Computed values

Formula  Symmetry  Case  Functional  Remark  Result
ordered Sc0.5In0.5N  R-3m, No. 166  -  PBEsol  -  hole eff. mass (directional harmonic avg.) 0.405 m₀; shear modulus (VRH average) 110.4 GPa; E_Hill 278.8 GPa; C11 385.9 GPa; C12 114.0 GPa
TiO2  P21/c  on the lattice of HfO2  PBEsol  doubtful: a control may not isolate what it is meant to, or may not be quite as described  mean distance to the closest neighbouring atom 1.851 Å; ⟨dNN⟩ (Ti site, 7-fold coordination) 2.179 Å
intermetallic Co2PtCu4  R3m, No. 160  (0001)-plane biaxial strain: -3.6%  r2SCAN  -  DOS near EF (about ±0.2 eV) 0.589 states/eV per atom; spin polarization around the Fermi energy -53.35 %; max. atomic spin moment ms 1.970 μ_B
TiSn2S2Se4  P3m1, No. 156  +1% uniaxial strain parallel to [11-20]  LDA  -  V/N 22 Å3/atom
CsRbGa6  Cm  +3.6% shear strain between [010] and [100]  SevenNet-l3i5 (machine-learned potential)  -  energy relative to the unstrained structure 0.851 meV atom⁻¹; shearing stress 0.289 GPa
Li3AuF4  I4/mmm  -  PBE  -  E_f -2.1 eV/atom
NbTaGe2  P4/mmm  -  LDA  -  DOS near EF (about ±0.2 eV) 0.713 states/eV per atom; mean magnitude of the group velocity on the Fermi surface 4.891 10⁵ m/s; shear modulus (VRH average) 65.16 GPa; E_Hill 172.9 GPa; C11 253.7 GPa; C12 199.7 GPa
lead mercury selenide (Pb2HgSe3)  Immm, No. 71  -  PBE  doubtful  DOS near EF (about ±0.2 eV) 0.093 states/eV per atom
Ta4CN3  Pm-3m, No. 221  -  PBE  -  E_f -0.8 eV/atom
Ruddlesden-Popper Sr2HfO4  I4/mmm  +2% uniaxial strain along [100]  LDA  -  energy relative to the unstrained structure 5.008 meV atom⁻¹; uniaxial stress σ (positive in tension) 5.327 GPa
cristobalite-type BAsO4  I-4, No. 82  (110)-plane biaxial strain: +1.5%  HSE06@PBE  -  calculated band-gap energy 6.5 eV
cubic SrHfO3  -  -  LDA  -  electron effective mass m* 0.44 m₀